Crystal & Space group & Case & Theory & Result \\
\hline
C₈H₆S₂ & P2₁/c, No. 14 & +1.5% strain along [001], no Poisson relaxation & DD-r²SCANH & theoretical band gap 4.8 eV \\
CrSe₈Te₃ & P3̄m1, No. 164 & - & r²SCAN+rVV10 & magnetic moment per atom 0.2 μ_B/atom \\